First-principles data

bare Cu(111), ordered monolayer of the amine C4H11N (R-NH2 → RNH2*, R = butyl), 4.55 molecules per nm², 1 per cell | optB88-vdW on rev-vdW-DF2 geometries (remark: not checked against measurements; noisy by about 0.05 eV) | bare-substrate work function: 5.10 eV
clean W(110), ordered monolayer of the thiol C2H6S (R-SH → RS* + ½ H2, R = ethyl), areal density 4.04 nm⁻², 2-molecule supercell | optB88-vdW on rev-vdW-DF2 geometries (remark: not checked against measurements; noisy by about 0.05 eV) | bare-substrate work function: 5.07 eV